compound; space group; method; result
Rb₂NaPaS₄; P2/m, no. 10; r2SCAN+rVV10; "Rb 4p electron count per atom (filled states) 6.0; centre of gravity of the occupied Rb 4p states with respect to the top of the valence band -10.31 eV; Pa 6d electron count per atom (filled states) 2.7; Pa 5f electron count per atom (filled states) 1.7; centre of gravity of the occupied Pa 5f states with respect to the top of the valence band -0.95 eV; S 3p electron count per atom (filled states) 4.8"
C₁₀H₆I₂; Cc, no. 9; r2SCAN+rVV10; "C 2p electron count per atom (filled states) 3.0; H 1s electron count per atom (filled states) 0.6; centre of gravity of the occupied H 1s states with respect to the top of the valence band -6.16 eV; I 5p electron count per atom (filled states) 5.0; centre of gravity of the occupied I 5p states with respect to the top of the valence band -2.50 eV"
BaNiPtGe₂; I-4m2, no. 119; r²SCAN; "Ba 5p electron count per atom (filled states) 6.0; mean energy of the filled barium 5p states measured from the Fermi level -13.78 eV; Ni 3d electron count per atom (filled states) 8.9; mean energy of the filled nickel 3d states measured from the Fermi level -1.87 eV; Pt 5d electron count per atom (filled states) 9.0; mean energy of the filled platinum 5d states measured from the Fermi level -4.01 eV"
ahlfeldite (NiSeO₃·2H₂O); -; r2SCAN+U; "Ni 3d electron count per atom (filled states) 8.2; centre of gravity of the occupied Ni 3d states with respect to the top of the valence band -2.19 eV; H 1s electron count per atom (filled states) 0.4; centre of gravity of the occupied H 1s states with respect to the top of the valence band -7.32 eV; Se 4p electron count per atom (filled states) 2.1; centre of gravity of the occupied Se 4p states with respect to the top of the valence band -4.63 eV"
Sc₈RhZn₂; C2/m, no. 12; r²SCAN; "Sc 3d electron count per atom (filled states) 1.9; mean energy of the filled scandium 3d states measured from the Fermi level -1.47 eV; Rh 4d electron count per atom (filled states) 8.4; mean energy of the filled rhodium 4d states measured from the Fermi level -3.20 eV; Zn 3d electron count per atom (filled states) 9.9; mean energy of the filled zinc 3d states measured from the Fermi level -7.40 eV"
BaPtAu3; P63/mmc; r²SCAN; "Ba 5p electron count per atom (filled states) 6.0; mean energy of the filled barium 5p states measured from the Fermi level -13.66 eV; Pt 5d electron count per atom (filled states) 9.2; mean energy of the filled platinum 5d states measured from the Fermi level -2.65 eV; Au 5d electron count per atom (filled states) 9.8; mean energy of the filled gold 5d states measured from the Fermi level -4.34 eV"
RbBeTiTe3; P21/m; r2SCAN+rVV10; "Rb 4p electron count per atom (filled states) 6.0; mean energy of the filled rubidium 4p states measured from the Fermi level -12.16 eV; Ti 3d electron count per atom (filled states) 2.8; mean energy of the filled titanium 3d states measured from the Fermi level -1.90 eV; Te 5s electron count per atom (filled states) 1.7; mean energy of the filled tellurium 5s states measured from the Fermi level -11.34 eV"
MnPt₃Cu; Cmcm, no. 63; r²SCAN; "Mn 3d electron count per atom (filled states) 5.5; mean energy of the filled manganese 3d states measured from the Fermi level -2.94 eV; Pt 5d electron count per atom (filled states) 9.1; mean energy of the filled platinum 5d states measured from the Fermi level -3.27 eV; Cu 3d electron count per atom (filled states) 9.7; mean energy of the filled copper 3d states measured from the Fermi level -2.47 eV"
Ag3TiBr2F6; C2/m; r²SCAN; "Ag 4d electron count per atom (filled states) 9.8; mean energy of the filled silver 4d states measured from the Fermi level -2.24 eV; Ti 3d electron count per atom (filled states) 1.7; mean energy of the filled titanium 3d states measured from the Fermi level -4.97 eV; Br 4p electron count per atom (filled states) 5.4; mean energy of the filled bromine 4p states measured from the Fermi level -2.47 eV"
CoNi₂Cu₂; P-3m1, no. 164; r²SCAN; "Co 3d electron count per atom (filled states) 7.7; mean energy of the filled cobalt 3d states measured from the Fermi level -3.00 eV; Ni 3d electron count per atom (filled states) 8.8; mean energy of the filled nickel 3d states measured from the Fermi level -2.21 eV; Cu 3d electron count per atom (filled states) 9.8; mean energy of the filled copper 3d states measured from the Fermi level -3.10 eV"
La₃Ni₆Rh₂Pt; R-3m, no. 166; r²SCAN; "La 5d electron count per atom (filled states) 2.4; mean energy of the filled lanthanum 5d states measured from the Fermi level -2.95 eV; La 4f electron count per atom (filled states) 0.3; mean energy of the filled lanthanum 4f states measured from the Fermi level -2.03 eV; Ni 3d electron count per atom (filled states) 8.8; mean energy of the filled nickel 3d states measured from the Fermi level -1.82 eV"
Ba₃Pt₂Sn₃; Cmcm, no. 63; r²SCAN; "Ba 5p electron count per atom (filled states) 6.0; mean energy of the filled barium 5p states measured from the Fermi level -13.94 eV; Pt 5d electron count per atom (filled states) 9.2; mean energy of the filled platinum 5d states measured from the Fermi level -3.12 eV; Sn 5s electron count per atom (filled states) 1.6; mean energy of the filled tin 5s states measured from the Fermi level -7.21 eV"
ordered SrIn₀.₅Ga₃.₅; P-4m2, no. 115; r²SCAN; "In 5s electron count per atom (filled states) 1.0; mean energy of the filled indium 5s states measured from the Fermi level -6.03 eV; In 5p electron count per atom (filled states) 2.1; mean energy of the filled indium 5p states measured from the Fermi level -3.82 eV; Ga 4s electron count per atom (filled states) 1.1; mean energy of the filled gallium 4s states measured from the Fermi level -6.65 eV"
LaMoN₃; Ama2, no. 40; r²SCAN; "La 5d electron count per atom (filled states) 1.3; centre of gravity of the occupied La 5d states with respect to the top of the valence band -2.72 eV; La 4f electron count per atom (filled states) 0.2; centre of gravity of the occupied La 4f states with respect to the top of the valence band -1.47 eV; Mo 4d electron count per atom (filled states) 3.8; centre of gravity of the occupied Mo 4d states with respect to the top of the valence band -3.72 eV"
KTlAl₂Br₈; R-3, no. 148; r2SCAN+rVV10; "Br 4p electron count per atom (filled states) 5.4; centre of gravity of the occupied Br 4p states with respect to the top of the valence band -1.22 eV"
NaAcOBr₂; P4/nmm, no. 129; r2SCAN+rVV10; "Ac 6d electron count per atom (filled states) 1.2; centre of gravity of the occupied Ac 6d states with respect to the top of the valence band -1.87 eV; Ac 5f electron count per atom (filled states) 0.4; centre of gravity of the occupied Ac 5f states with respect to the top of the valence band -1.26 eV; O 2p electron count per atom (filled states) 4.6; centre of gravity of the occupied O 2p states with respect to the top of the valence band -1.15 eV"
ordered CaNi₂Ge₁.₅Si₀.₅; P-4m2, no. 115; r²SCAN; "Ni 3d electron count per atom (filled states) 8.9; mean energy of the filled nickel 3d states measured from the Fermi level -2.14 eV; Ge 4s electron count per atom (filled states) 1.5; mean energy of the filled germanium 4s states measured from the Fermi level -9.05 eV; Ge 4p electron count per atom (filled states) 3.3; mean energy of the filled germanium 4p states measured from the Fermi level -3.30 eV"
Ba₈Au₅Ge; I-4, no. 82; r²SCAN; "Ge 4p electron count per atom (filled states) 4.3; mean energy of the filled germanium 4p states measured from the Fermi level -1.08 eV"
(NH₄)₄P₂O₇; C2/c, no. 15; r2SCAN+rVV10; "N 2p electron count per atom (filled states) 4.3; centre of gravity of the occupied N 2p states with respect to the top of the valence band -6.68 eV; H 1s electron count per atom (filled states) 0.5; centre of gravity of the occupied H 1s states with respect to the top of the valence band -6.97 eV; P 3p electron count per atom (filled states) 1.1; centre of gravity of the occupied P 3p states with respect to the top of the valence band -4.62 eV"
Ba8Se3S4; C2/m; r2SCAN+rVV10; "Ba 5p electron count per atom (filled states) 6.0; mean energy of the filled barium 5p states measured from the Fermi level -14.54 eV; Se 4p electron count per atom (filled states) 5.5; mean energy of the filled selenium 4p states measured from the Fermi level -3.56 eV; S 3p electron count per atom (filled states) 5.5; mean energy of the filled sulfur 3p states measured from the Fermi level -3.70 eV"
Zr2RhAs; P21/m; r²SCAN; "As 4p electron count per atom (filled states) 3.8; mean energy of the filled arsenic 4p states measured from the Fermi level -4.04 eV"
Zr₆OS; R-3, no. 148; r²SCAN; "Zr 4d electron count per atom (filled states) 3.0; mean energy of the filled zirconium 4d states measured from the Fermi level -1.74 eV; O 2p electron count per atom (filled states) 4.8; mean energy of the filled oxygen 2p states measured from the Fermi level -7.30 eV; S 3p electron count per atom (filled states) 4.3; mean energy of the filled sulfur 3p states measured from the Fermi level -6.02 eV"
Y₅Fe₂Te₂; Cmcm, no. 63; r2SCAN+rVV10; "Y 4d electron count per atom (filled states) 2.2; mean energy of the filled yttrium 4d states measured from the Fermi level -1.87 eV; Fe 3d electron count per atom (filled states) 6.8; mean energy of the filled iron 3d states measured from the Fermi level -2.15 eV; Te 5s electron count per atom (filled states) 1.7; mean energy of the filled tellurium 5s states measured from the Fermi level -12.35 eV"
Cs₂AmTe₃O₁₂; R-3m, no. 166; r²SCAN; "Te 5s electron count per atom (filled states) 0.7; centre of gravity of the occupied Te 5s states with respect to the top of the valence band -10.48 eV; Te 5p electron count per atom (filled states) 1.2; centre of gravity of the occupied Te 5p states with respect to the top of the valence band -6.45 eV; O 2p electron count per atom (filled states) 5.0; centre of gravity of the occupied O 2p states with respect to the top of the valence band -3.12 eV"
Cu₂Ag₇; I4/mmm, no. 139; r²SCAN; "Cu 3d electron count per atom (filled states) 9.8; mean energy of the filled copper 3d states measured from the Fermi level -2.52 eV; Ag 4d electron count per atom (filled states) 9.9; mean energy of the filled silver 4d states measured from the Fermi level -4.89 eV"
Ba₂Mg₁₂Ge₇; P-3, no. 147; r²SCAN; "Ba 5p electron count per atom (filled states) 6.0; centre of gravity of the occupied Ba 5p states with respect to the top of the valence band -14.07 eV; Ge 4s electron count per atom (filled states) 1.7; centre of gravity of the occupied Ge 4s states with respect to the top of the valence band -8.52 eV; Ge 4p electron count per atom (filled states) 4.5; centre of gravity of the occupied Ge 4p states with respect to the top of the valence band -2.32 eV"
SrCuZn2F8; Cmmm; r2SCAN+U; "Cu 3d electron count per atom (filled states) 9.1; centre of gravity of the occupied Cu 3d states with respect to the top of the valence band -3.08 eV; Zn 3d electron count per atom (filled states) 10; centre of gravity of the occupied Zn 3d states with respect to the top of the valence band -3.56 eV; F 2p electron count per atom (filled states) 5.8; centre of gravity of the occupied F 2p states with respect to the top of the valence band -3.03 eV"
ordered K₀.₅Na₀.₅W₀.₇₅Mo₀.₂₅O₃; Amm2, no. 38; r2SCAN+U; "O 2p electron count per atom (filled states) 4.9; mean energy of the filled oxygen 2p states measured from the Fermi level -5.17 eV"
skutterudite Co₂Sn₃Se₃; -; r²SCAN; "Co 3d electron count per atom (filled states) 8.0; centre of gravity of the occupied Co 3d states with respect to the top of the valence band -1.56 eV; Sn 5s electron count per atom (filled states) 1.6; centre of gravity of the occupied Sn 5s states with respect to the top of the valence band -7.05 eV; Sn 5p electron count per atom (filled states) 2.3; Se 4p electron count per atom (filled states) 4.4"
MnFe₆Ge₆; P6/mmm, no. 191; r²SCAN; "Mn 3d electron count per atom (filled states) 5.6; mean energy of the filled manganese 3d states measured from the Fermi level -3.35 eV; Fe 3d electron count per atom (filled states) 6.8; mean energy of the filled iron 3d states measured from the Fermi level -2.95 eV; Ge 4s electron count per atom (filled states) 1.5; mean energy of the filled germanium 4s states measured from the Fermi level -9.39 eV"
Ba5Gd8Zn4O21; I4/m; r²SCAN; "Zn 3d electron count per atom (filled states) 9.9; centre of gravity of the occupied Zn 3d states with respect to the top of the valence band -4.98 eV; O 2p electron count per atom (filled states) 5.1; centre of gravity of the occupied O 2p states with respect to the top of the valence band -1.93 eV"
Sc₃Ag₃Au₂; P-62m, no. 189; r²SCAN; "Sc 3d electron count per atom (filled states) 1.9; mean energy of the filled scandium 3d states measured from the Fermi level -2.21 eV; Ag 4d electron count per atom (filled states) 9.8; mean energy of the filled silver 4d states measured from the Fermi level -4.87 eV; Au 5d electron count per atom (filled states) 9.5; mean energy of the filled gold 5d states measured from the Fermi level -5.51 eV"